Computed values

- reaction AlH3(N(CH3)3)* → AlH3* + N(CH3)3* on Al-terminated RuAl(100) precovered with 1.9 chd per nm², 1.61 nm² cell, chd: 1,3-cyclohexadiene: rev-vdW-DF2 (remark: this method missed its lab check on clean surfaces' barriers; only an estimate, as no saddle converged) activation barrier from the adsorbed reactant 0.99 eV, energy of the transition state relative to the gas-phase reactant -1.31 eV
- SiH3N(CH3)2(ads) → SiH2N(CH3)2(ads) + H(ads) on NbSi2(10-12) (Si termination, F precoverage 16.3 nm⁻²), in-plane cell area 1.53 nm²: r2SCAN+rVV10//rev-vdW-DF2 (remark: the same calculation in rev-vdW-DF2 missed its lab check on clean surfaces' barriers; the surface itself rearranges; it may split as it lands; the layer has a lower arrangement that the search missed; the layer rearranges into a higher form than its reference, and a lower one may exist; may include a further rebuilding of the surface) activation barrier from the adsorbed reactant 0.78 eV
- reaction Al(dmap)* → Al* + dmap* on Al-terminated θ-CuAl2(001) precovered with 2.7 dmap per nm², 1.83 nm² cell, dmap: 1-dimethylamino-2-propoxide: optB88-vdW//rev-vdW-DF2 (remark: the same calculation in rev-vdW-DF2 missed its lab check on clean surfaces' barriers; the surface itself rearranges; the layer rearranges into a higher form than its reference, and a lower one may exist; the search may have missed a lower arrangement of the layer; only an estimate, as no saddle converged) activation barrier from the adsorbed reactant 0.87 eV
- the reaction CH3CCHC* → CH2CCHC* + H* on Rh(100): RPBE//rev-vdW-DF2 activation barrier from the adsorbed reactant 0.76 eV
- reaction Zn(C2H5)2* → Zn(C2H5)* + C2H5* on Ru(0001) precovered with 3.1 Me-amd per nm², 1.59 nm² cell, Me-amd: N,N'-dimethylacetamidinate: r2SCAN+rVV10//rev-vdW-DF2 (remark: the same calculation in rev-vdW-DF2 missed its lab check on clean surfaces' barriers; the top lies below the separated reactants or products) activation barrier from the adsorbed reactant -0.01 eV
- reaction Ir(cod)(Cp)* → Ir(cyclo[CCHCHCHCH])(cod)* + H* on Ir(211) precovered with 7.7 CO per nm², 1.82 nm² cell, cod: 1,5-cyclooctadiene: rev-vdW-DF2 (remark: this method missed its lab check on clean surfaces' barriers; the saddle has no imaginary mode on a rigid slab; the barrier may be too low, as DFT didn't follow the whole path) activation barrier from the adsorbed reactant 0.89 eV
- Ta(N(CH3)2)4(NH2)* → Ta(N(CH3)2)3(NH2)* + N(CH3)2* on N-terminated ε-TaN(10-11): r2SCAN+rVV10//rev-vdW-DF2 (remark: the same calculation in rev-vdW-DF2 missed its lab check) activation barrier from the adsorbed reactant 0.61 eV
- reaction Al(N(CH3)2)2(MeCp)* → Al(N(CH3)2)2* + (MeCp)* on Al-terminated D023-ZrAl3(110): RPBE//rev-vdW-DF2 activation barrier from the adsorbed reactant 0.37 eV, energy of the transition state relative to the gas-phase reactant -0.64 eV
- reaction TiCp2* → Ti(cyclo[CCHCHCHCH])(Cp)* + H* on Si-terminated C49-TiSi2(021) (axes a < c < b): RPBE//rev-vdW-DF2 (remark: the surface itself rearranges) activation barrier from the adsorbed reactant 0.35 eV
- reaction MoCp2Cl2* → Mo(cyclo[CCHCHCHCH])CpCl2* + H* on Mo(110) precovered with 6.8 Cl per nm², in-plane cell area 1.75 nm²: RPBE//rev-vdW-DF2 (remark: an adsorbed state may be short-lived; the reactant is unbound in this method, so this means little) activation barrier from the adsorbed reactant 1.05 eV
- H elimination from cyclo[CH2CH2CH2CH2CH2]* to cyclo[CH2CH2CH2CH2CH]* + H* on HfSi(210) with Si termination (axes b < c < a): optB88-vdW//rev-vdW-DF2 (remark: the same calculation in rev-vdW-DF2 missed its lab check) activation barrier from the adsorbed reactant 1.01 eV, energy of the transition state relative to the gas-phase reactant 0.36 eV
- surface reaction NiCl2* → NiCl* + Cl* on NiSi (111), Ni/Si-terminated, carrying 6.9 Cl per nm² beforehand, in-plane cell area 1.16 nm²: RPBE//rev-vdW-DF2 (remark: the layer rearranges into a higher form than its reference, and a lower one may exist; the saddle has no imaginary mode on a rigid slab) activation barrier from the adsorbed reactant 0.57 eV, reverse activation barrier from the separately adsorbed products 1.30 eV
- CH3CH(CH3)CH3(ads) → CH3CH(CH2)CH3(ads) + H(ads) on Al-terminated NiAl(100): RPBE//rev-vdW-DF2 (remark: the reactant is unbound in this method, so this means little) activation barrier from the adsorbed reactant 1.20 eV
- reaction Ni(acac)2* → Ni(CH3C(O)CHC(CH2)O)(acac)* + H* on Al-terminated Ni2Al3(10-11), acac: acetylacetonate: r2SCAN+rVV10//rev-vdW-DF2 (remark: the same calculation in rev-vdW-DF2 missed its lab check) activation barrier from the adsorbed reactant 0.98 eV, energy of the transition state relative to the gas-phase reactant -4.73 eV
- the reaction Si3H8* → SiH3SiH2* + SiH3* on Si-terminated CoSi2(111) precovered with 1.8 PF3 per nm², 1.12 nm² cell: RPBE//rev-vdW-DF2 (remark: the reactant is unbound in this method, so this means little) activation barrier from the adsorbed reactant 1.15 eV
- bond cleavage in SiH2I2* yielding SiH2I* and I* on the Co/Si-terminated (100) facet of CoSi decorated with Si adatoms at 13.7 nm⁻², in-plane cell area 1.17 nm²: RPBE//rev-vdW-DF2 (remark: the reactant is unbound in this method, so this means little) activation barrier from the adsorbed reactant 0.51 eV
- reaction Cu(CH3N(CH3)CH2C(CH3)O)(dmap)* → Cu(dmap)* + CH3N(CH3)CH2C(CH3)O* on Al/Cu-terminated η2-CuAl(001) (axes b < c < a), dmap: 1-dimethylamino-2-propoxide: rev-vdW-DF2 (remark: this method missed its lab check; the saddle has no imaginary mode on a rigid slab) activation barrier from the adsorbed reactant 0.81 eV
- reaction Al(CH3)2Cl* → Al(CH3)Cl* + CH3* on Al-terminated γ-TiAl(110) precovered with 17.5 F per nm², in-plane cell area 1.37 nm²: optB88-vdW//rev-vdW-DF2 (remark: the same calculation in rev-vdW-DF2 missed its lab check on clean surfaces' barriers; the surface itself rearranges; the layer has a lower arrangement that the search missed; the barrier may be too high, as the path starts above the reactants' lowest state; the search may have missed a lower arrangement of the layer; may include a further rebuilding of the surface; DFT didn't follow the whole path) activation barrier from the adsorbed reactant 1.29 eV
- the reaction CH2* → CH* + H* on Al/Ir-terminated IrAl(110) precovered with 5.9 Al(CH3) per nm², 1.02 nm² cell: r2SCAN+rVV10//rev-vdW-DF2 (remark: the same calculation in rev-vdW-DF2 missed its lab check on clean surfaces' barriers; the layer rearranges into a higher form than its reference, and a lower one may exist) activation barrier from the adsorbed reactant 0.68 eV, energy of the transition state less that on the clean surface, both relative to the gas 0.88 eV
- surface reaction CH3C_ads → CH2C_ads + H_ads on HfN(100), Hf/N termination: optB88-vdW//rev-vdW-DF2 (remark: the same calculation in rev-vdW-DF2 missed its lab check) activation barrier from the adsorbed reactant 0.66 eV
- reaction Mo(C6H6)* → Mo(cyclo[CCHCHCHCHCH])* + H* on Si-terminated Mo5Si3(110): r2SCAN+rVV10//rev-vdW-DF2 (remark: the same calculation in rev-vdW-DF2 missed its lab check) activation barrier from the adsorbed reactant 1.72 eV